MgIn2S4 (magnesium indium sulfide) in Imma | r2SCAN (remark: in the model cell's axes, which needn't be the real crystal's) | c11: 130 GPa | c12: 37.6 GPa | c13: 60.2 GPa | c33: 88.0 GPa | c44: 42.4 GPa | c66: 16.4 GPa
inverse spinel nickel ferrite in Imma | LDA (remark: in the model cell's axes, which needn't be the real crystal's) | c11: 336 GPa | c12: 181 GPa | c13: 188 GPa | c33: 308 GPa | c44: 71.9 GPa | c66: 59.0 GPa